First-principles data

formula	theory	remark	result
amorphous Zr0.8Nb0.2O2.1 on GaN	DFT-r2SCAN	a learned potential made the glass	density of the dielectric 4.962 g/cm^3; high-frequency dielectric constant of the insulator 4.450
tetragonal NiF2(110)/B3 AlSb(110)	r²SCAN+rVV10	-	interfacial work of separation 0.60 J/m2; shortest interatomic distance across the interface 1.83 Å; dipole potential step across the interface 0.55 eV
SiO2(100) (P41212)/tetragonal AlInP2(100) [zincblende (110)] interface	r²SCAN+rVV10 with HSE06 band edges	-	VBO (SiO2 − AlInP2) -3.69 eV; CBO (SiO2 − AlInP2) 1.68 eV
Al0.9375Ga0.0625As0.4375Sb0.5625/In0.6875Al0.1875Ga0.125As heterostructure grown on InP(001)	HSE06 with spin–orbit coupling	-	CBO (In0.6875Al0.1875Ga0.125As − Al0.9375Ga0.0625As0.4375Sb0.5625) -0.825 eV; VBO (Al0.9375Ga0.0625As0.4375Sb0.5625 − In0.6875Al0.1875Ga0.125As) 0.137 eV; calculated bandgap of Al0.9375Ga0.0625As0.4375Sb0.5625 1.483 eV; calculated bandgap of In0.6875Al0.1875Ga0.125As 0.794 eV
Fm-3m Cu(110) on F-43m CdS(110)	r²SCAN+rVV10	this method failed a lab check: work of separation	interfacial work of separation 1.42 J/m2
t-ZrO2(100) (distorted by relaxation)/cubic TiC(100)	r²SCAN+rVV10	an idealized interface; this method failed its lab check	clamped-ion inverse interface capacitance 2.6 m²/F; frozen-ion interfacial contribution to the equivalent oxide thickness 0.9 Å
α-FeSi2/Ge(111) Schottky contact	DFT-r2SCAN	-	specific interface energy γ_i 1.75 J/m2
film of largely disordered TlW on a-ZrO2, with 4.5 interfacial O atoms per nm²	r²SCAN with HSE06 band edges	a learned potential made the glass; doubtful	φ_Bp 3.524 eV